Computed values

We ran GGA-PBEsol on Ba2Ag4Sn3As in P-4m2 and found that its DOS within ~0.2 eV of EF is 0.424 states/eV per atom.

When InTeO3H in P-1 is calculated with HSE, the theoretical Eg (direct) is 3.016 eV and the median optical transition energy is 7.751 eV.

When AgSiBi2Te4 in P2/m (at 2 GPa) is calculated with r²SCAN, the theoretical bandgap is 0.00 eV.

When SnSHCl in R3m is calculated with r2SCAN+D3(BJ), the E_form is -0.08 eV atom⁻¹.

We ran r²SCAN on MoTa2Si5C8 in R3m and found that its density ρ is 6.190 g/cm³, its mean nearest-neighbour distance is 1.932 Å, its unit-cell edge length a is 3.147 Å, its c lattice constant is 65.13 Å and its average distance from the Ta site to its 4 nearest neighbors is 2.072 Å.

When Ag3NbSe2Te2 in Fmm2 is calculated with PBEsol+D3(BJ) (remark: doubtful: it relaxed to a cell whose proportions differ from the given one's by over 8%), the cell volume per atom is 23.1 A^3/atom.

When ZnSiS in P3m1 (on the lattice of HgSiS) is calculated with TM, the theoretical Eg (direct) is 0.903 eV.

We ran rev-vdW-DF2 on ordered Hg0.5Cd0.5S0.5Te0.5 in R3m (+2% biaxial strain in the (0001) plane) (remark: without LO-TO splitting) and found that its ω_max(Γ) is 244 cm^-1.

When Sn2Fe2Y in I4/mmm is calculated with GGA-PBEsol, the magnetization M is 0.98 μB/atom.

When Au3Ga in Immm is calculated with GGA-PBEsol, the E_form is -0.13 eV atom⁻¹.

We ran r²SCAN on ordered SnS0.25Se0.5Te0.25 in R3m (on the lattice of Ge4SSe2Te) and found that its DOS within ~0.2 eV of EF is 0.146 states/eV per atom.

We ran MS-PBEl on MnMoCaP2 in I-4m2 (on the lattice of CaCrMnP2) and found that its DOS within ~0.2 eV of EF is 0.496 states/eV per atom, its spin polarization near the Fermi level is 4.89 % and its maximum local spin moment is 2.485 μ_B.